Computed values

With PBE+D3(BJ), we obtain for AsGaSe2Te in R3m a unit cell dimension a of 3.857 Å, a c lattice constant of 27.42 Å, a ρ of 6.066 g/cm³ and a mean NN distance of 2.684 Å.
Calculations on WSe3 in P4/ncc (-1.5% biaxial strain in the (001) plane) with r2SCAN+D3(BJ) yield a unit cell dimension a of 6.082 Å, a c lattice constant of 12.19 Å, a ρ of 6.196 g/cm³, a mean NN distance of 2.337 Å, a min. W–1NN distance of 2.239 Å and a largest W–ligand distance in the first coordination shell of 2.434 Å.
With PBE, we obtain for YNiGa3Ge in I4mm, no. 107 a unit cell dimension a of 4.216 Å and a c lattice constant of 24.10 Å.
With PBE, we obtain for ScCuTe2 in P3m1, no. 156 a unit cell dimension a of 4.235 Å, a c lattice constant of 6.793 Å, a ρ of 5.723 g/cm³, a mean NN distance of 2.670 Å, a min. Sc–1NN distance of 2.913 Å and a largest Sc–ligand distance in the first coordination shell of 3.021 Å.